Crystal & System & Theory & Remark & Result \\
\hline
3C-silicon carbide & iron at an interstitial site (Feᵢ), neutral defect with 2 unpaired electrons & r²SCAN & - & d_NN(Fe–C) 1.86 Å; Fe–C stretching force constant for the nearest C atom 14.6 eV/Å²; distance from Fe to each of its 2nd to 4th closest C neighbours 2.04 Å; bond-stretching force constant between iron and each of its 2nd to 4th closest carbon atoms 10.9 eV/Å²; distance between Fe and its 3 nearest Si neighbours 2.24 Å; Fe–Si bond-stretching stiffness for each of the 3 Si atoms closest to Fe 7.6 eV/Å² \\
MoO₂Cl₂ on hydroxylated m-HfO₂(1̄11) (2.3 terminal OH, 2.3 bridging OH, 2.3 H₂O per nm²) & not dissociated, surface concentration 0.76E14 cm-2 & r²SCAN+rVV10 & a bond of the surface opens & shortest Mo-O bond length between adsorbate and surface 2.01 Å; shortest O-Hf bond length between adsorbate and surface 2.19 Å; minimum H-bond length, surface O-H···Cl (H···acceptor distance) 2.05 Å; largest Mo-Cl bond length change upon adsorption 0.297 Å; largest Mo-O bond length change upon adsorption 0.093 Å \\